First-principles data

According to r2SCAN, Sr$_{2}$Rh$_{5}$Cu$_{12}$ (R$\bar{3}$m) has a field gradient Vzz (Sr) of -0.66 ×10²¹ V/m², a field gradient's asymmetry (Sr) of 0.00, a quadrupole coupling size (Sr) of 4.84 MHz and a highest NQR line (Sr) of 0.807 MHz.
At the r²SCAN+rVV10 shifted to the HSE06 gap level, KLiPbCl$_{4}$ (P2$_{1}$/m) shows a refractive index at long wavelengths of 1.84, an electronic permittivity of 3.39, a refractive index at 589 nm of 1.89, a birefringence at long wavelengths of 0.068, a birefringence at 589 nm of 0.072 and a Abbe number of 27.
According to r2SCAN, Cs$_{2}$CdSn (Cmcm) has an energy of formation of -0.3 eV/atom.
At the HSE06 level, tetragonal Na3SbS4 (P-421c) shows a calculated least direct gap of 3.12 eV, a calculated band gap with spin-orbit coupling of 3.11 eV and a calculated least direct gap with spin-orbit coupling of 3.11 eV.
At the r²SCAN+rVV10 level, TcCl$_{2}$F$_{2}$ (Immm) shows an electrons per atom (filled shells, Tc 4d) of 5.0, a band centre from the valence band top (filled shells, Tc 4d) of -3.64 eV, an electrons per atom (filled shells, Cl 3p) of 5.1, a band centre from the valence band top (filled shells, Cl 3p) of -3.63 eV, an electrons per atom (filled shells, F 2p) of 5.5 and a band centre from the valence band top (filled shells, F 2p) of -3.70 eV.
According to r2SCAN, Cu$_{5}$Au$_{6}$Ga (Immm) has a states at the Fermi level per eV per atom of its element (Cu 3d) of 0.11, a states at the Fermi level per eV per atom of its element (Au 5d) of 0.094, a states at the Fermi level per eV per atom of its element (Ga 4s) of 0.13 and a states at the Fermi level per eV per atom of its element (Ga 4p) of 0.47.
According to r²SCAN+U, Zn$_{3}$MnF$_{8}$ (Cm) has a bulk modulus of 70 GPa.
At the r²SCAN+rVV10 shifted to the HSE06 gap level, LiYPaSe$_{4}$ (Imma) shows a calculated onset above band gap of 0.16 eV, an onset of direct absorption at 10 per μm of 4.08 eV, a direct absorption at 589 nm of 0.79 per μm and an efficiency of an ideal solar cell 0.5 μm thick by direct absorption of 16.6 %.
At the r²SCAN+rVV10 level, C4H8CuO6 (P-1) shows a mean Bader basin volume (Cu) of 9.2 Å³, a mean Bader basin volume (H) of 4.0 Å³, a mean Bader basin volume (C) of 6.8 Å³ and a mean Bader basin volume (O) of 16.4 Å³.
At the r2SCAN level, HfRu$_{4}$Ga$_{3}$ (Pmmm) shows a nearest neighbours (Ru–Ga) of 2.57 Å and a nearest neighbours (Hf–Ru) of 2.66 Å.
At the r2SCAN level, Li3BaP2 (C2/m) shows a calculated band gap of 0.7 eV.
According to r2SCAN, Ca$_{2}$Pt$_{3}$AuGe$_{4}$ (P$\bar{4}$m2) has a nearest neighbours (Pt–Ge) of 2.45 Å, a nearest neighbours (Au–Ge) of 2.57 Å and a nearest neighbours (Ca–Ge) of 3.31 Å.
At the r²SCAN+U level, Mg$_{3}$VO$_{4}$ (Pm$\bar{3}$m) shows an energy above hull of 18 meV/atom and a density of 4.08 g/cm³.
According to r2SCAN, La12MgSi5 (Immm) has an energy of formation of -0.5 eV/atom.
At the r2SCAN level, Pb$_{6}$O(BO$_{3}$)$_{3}$F (Pbcm) shows a mean Bader charge (Pb) of 1.38 e, a mean Bader charge (B) of 2.40 e, a mean Bader charge (O) of -1.47 e and a mean Bader charge (F) of -0.81 e.
According to r²SCAN+rVV10, Rb$_{3}$TaTeSe$_{3}$ (R3m) has a hole mass (in the ab plane) of 2.2 m_e and a hole mass (along c) of 2.1 m_e.
According to r²SCAN+rVV10, HgCdSe$_{2}$ (Cm) has an electrons per atom (filled shells, Hg 5d) of 10, a band centre from the valence band top (filled shells, Hg 5d) of -6.43 eV, an electrons per atom (filled shells, Cd 4d) of 10, a band centre from the valence band top (filled shells, Cd 4d) of -8.12 eV, an electrons per atom (filled shells, Se 4p) of 5.1 and a band centre from the valence band top (filled shells, Se 4p) of -2.28 eV.
At the r2SCAN level, MnRu$_{2}$As (Fm$\bar{3}$m) shows an energy of formation of -0.2 eV/atom.
According to r2SCAN, Sc$_{2}$Ir$_{5}$SnSi$_{2}$ (P4/mbm) has a states at Fermi level with spin-orbit coupling of 0.26 per eV per atom.
At the r2SCAN level, Ba3Ga2N4 (C2/c) shows a bulk modulus of 77 GPa.
According to r2SCAN, La$_{2}$Rh$_{4}$Sn$_{3}$Ge (P$\bar{4}$m2) has an electrons per atom (filled shells, Ge 4p) of 2.7 and a band centre from the Fermi level (filled shells, Ge 4p) of -3.06 eV.
At the r²SCAN+rVV10 level, LiTl2HgBr5 (Cmc21) shows an energy of formation of -1.0 eV/atom.
According to r²SCAN with spin–orbit coupling, InGe$_{2}$TaO$_{8}$ (I$\bar{4}$m2) has a valence spin splitting of 0.00 meV and a conduction spin splitting of 0.00 meV.
At the r2SCAN level, La$_{2}$Fe$_{12}$P$_{7}$ (Pm) shows a nearest neighbours (Fe–P) of 2.21 Å and a nearest neighbours (La–P) of 2.91 Å.
At the r2SCAN level, Y2MoRu5B2 (P4/mbm) shows a nearest neighbours (Ru–B) of 2.24 Å, a nearest neighbours (Mo–Ru) of 2.66 Å and a nearest neighbours (Y–B) of 2.78 Å.
At the r2SCAN level, ω-niobium shows a nearest neighbours (Nb–Nb) of 2.66 Å.
At the r²SCAN+U level, K$_{3}$Mg$_{2}$PuCl$_{9}$ (P$\bar{3}$m1) shows a net moment of 0.4 μB/atom.
At the r2SCAN level, MoRhPt$_{3}$ (Cm) shows an interband ε2 (3 eV) of 25 and an interband ε2 (5 eV) of 6.6.
According to r²SCAN+rVV10, SrZnBr$_{4}$ (I4$_{1}$/a) has a mean electron mass of 0.35 m_e.
At the r²SCAN+rVV10 level, K$_{3}$Sr$_{2}$NpSe$_{6}$ (C2/m) shows a nearest neighbours (Np–Se) of 2.78 Å, a nearest neighbours (Sr–Se) of 3.09 Å and a nearest neighbours (K–Se) of 3.23 Å.
According to r2SCAN, ScZrW4 (F-43m) has a mean Bader basin volume (Sc) of 10.8 Å³, a mean Bader basin volume (Zr) of 14.8 Å³ and a mean Bader basin volume (W) of 21.2 Å³.
According to HSE06, BiPoCl (P3m1) has a calculated least direct gap of 1.34 eV and a calculated band gap with spin-orbit coupling of 0.00 eV.